{"formula": "bare Mo(110)", "case": "band of the W-C stretch of C bonded to O and W (mixed with the skeletal bend at C bonded to O and W; 2 modes per cell) at the reacting site after the step W(CO)6 → W(CO)5* + CO*, 1.1 nm² cell", "xc": "PBEsol", "remark": "the product may have lower forms", "average length of the bonds undergoing the stretching vibration [angstrom]": 2.025}
{"formula": "OH-terminated α-cristobalite SiO2(101) with 4.9 single Si-OH groups per nm²", "case": "band of the O-H stretch of hydrogen-bonded OH bonded to Si (one mode per cell) at the reacting site after the step O-MoCl3(OH)* + H2O → O-MoCl2(OH)2* + HCl (earlier: MoCl5 binds at O-H and loses Cl as HCl, then H2O replaces the grafted group's Cl with OH, releasing HCl), 1.6 nm² per periodic cell", "xc": "rev-vdW-DF2", "remark": "the product may have lower forms", "average length of the bonds undergoing the stretching vibration [angstrom]": 0.985}
{"formula": "hydroxyl-covered (0001) face of alpha-Al2O3 with 15.3 bridged OH groups/nm²", "case": "band of the antisymmetric C-H stretch of CH3 bonded to C (4 modes per cell) at the reacting site after the step Ru(dmbd)(CO)3 → Ru(dmbd)(CO)2* + CO (dmbd = 2,3-dimethylbutadiene), 1.4 nm² per periodic cell", "xc": "PBEsol", "remark": "the product may have lower forms", "average length of the bonds undergoing the stretching vibration [angstrom]": 1.102}
{"formula": "O/Ru(0001) at θ = 1/4 ML, hcp hollow sites, (2×2)", "case": "band of the C-H stretch of CH3 bonded to Al and Ru (the lower in wavenumber of 2 such; one mode per cell) at the reacting site after the step AlMe3 → AlMe2* + Me*, 1.0 nm² per periodic cell", "xc": "r²SCAN+rVV10", "remark": "the product may have lower forms", "average length of the bonds undergoing the stretching vibration [angstrom]": 1.106, "Cartesian spring constant between the bonded atoms along the internuclear axis [eV/Å²]": 25.8}
{"formula": "OH-terminated amorphous InGaZnO4 (6.9 OH nm⁻²)", "case": "band of the antisymmetric C-H stretch of CH3 bonded to C (4 modes per cell) at the reacting site before the step O-SiH2(NEt2)* + H2O → O-SiH2(OH)* + HNEt2 (earlier: SiH2(NEt2)2 binds at O-H and loses NEt2 as HNEt2), 1.2 nm² per periodic cell", "xc": "rev-vdW-DF2", "remark": "one small patch, and a learned potential made the glass", "average length of the bonds undergoing the stretching vibration [angstrom]": 1.102}
{"formula": "otherwise H-passivated (110) surface of Si", "case": "band of the Si-H stretch of SiH bonded to three Si (3 modes per cell) beside the reacting site before the step SiHCl3(g) → SiHCl2* + Cl* (at two bonded surface atoms (bare Si and bare Si)), 1.3 nm² per periodic cell", "xc": "r²SCAN+rVV10", "average length of the bonds undergoing the stretching vibration [angstrom]": 1.494, "Cartesian spring constant between the bonded atoms along the internuclear axis [eV/Å²]": 15.8}
{"formula": "bare Ir(111)", "case": "band of the Ir-C stretch of CH3 bonded to Ir (one mode per cell) at the reacting site after the step Pt(MeCp)Me3 → Pt(MeCp)Me2* + Me*, 1.0 nm² cell", "xc": "r²SCAN+rVV10", "remark": "other bonds also changed, which the equation doesn't show; the product may have lower forms", "average length of the bonds undergoing the stretching vibration [angstrom]": 2.116, "Cartesian spring constant between the bonded atoms along the internuclear axis [eV/Å²]": 8.0}
{"formula": "clean Al(111)", "case": "band of the symmetric C-H stretch of CH3 bonded to N (mixed with the antisymmetric C-H stretch of CH3 bonded to N; 8 modes per cell) at the reacting site after the step Hf(NMe2)4 → Hf(NMe2)3* + NMe2*, 1.1 nm² per periodic cell", "xc": "r²SCAN+rVV10", "remark": "the product may have lower forms", "average length of the bonds undergoing the stretching vibration [angstrom]": 1.101, "Cartesian spring constant between the bonded atoms along the internuclear axis [eV/Å²]": 27.3}
{"formula": "hydroxylated monoclinic HfO2(-111), with 2.3 terminal OH and 2.3 bridging OH per nm²", "case": "band of the Si-C stretch of CH2 bonded to C and Si (one mode per cell) at the reacting site after the step O-H* + Si(nPr)Cl3 → O-Si(nPr)Cl2* + HCl, 1.3 nm² cell", "xc": "rev-vdW-DF2", "remark": "the product may have lower forms", "average length of the bonds undergoing the stretching vibration [angstrom]": 1.900}
{"formula": "β-Si3N4(0001) with 6.0 NH2 and 6.0 NH per nm²", "case": "band of the C-H stretch of CH bonded to two C and Ru (5 modes per cell) at the reacting site after the step N-H* + RuCp2 → N-Ru(C5H5)* + CpH, 1.5 nm² cell", "xc": "PBEsol", "remark": "the product may have lower forms", "average length of the bonds undergoing the stretching vibration [angstrom]": 1.092}
{"formula": "MgO(111) surface carrying 13.1 bridging OH groups per nm²", "case": "band of the C-H stretch of CH3 bonded to N (mixed with the antisymmetric C-H stretch of CH3 bonded to N; the 2nd highest in wavenumber of 3 such; 5 modes per cell) at the reacting site after the step O-H* + Hf(NMe2)4 → O-Hf(NMe2)3* + HNMe2, 0.9 nm² per periodic cell", "xc": "PBEsol", "remark": "the product may have lower forms", "average length of the bonds undergoing the stretching vibration [angstrom]": 1.114}
{"formula": "bare Cu(100)", "case": "band of the symmetric C-H stretch of CH3 bonded to Si (3 modes per cell) at the reacting site after the step SiMe3(NMe2) → SiMe3* + NMe2*, 1.0 nm² cell", "xc": "r²SCAN+rVV10", "remark": "the product may have lower forms", "average length of the bonds undergoing the stretching vibration [angstrom]": 1.098, "Cartesian spring constant between the bonded atoms along the internuclear axis [eV/Å²]": 29.2}